Computed values

* Sr2Mn4Si3Ge in Amm2: optB86b-vdW (remark: doubtful: it includes the strain energy of another functional's geometry) excess enthalpy over a mechanical mixture of I4/mmm SrMn2Ge2 and I4/mmm SrMn2Si2 0.860 meV/atom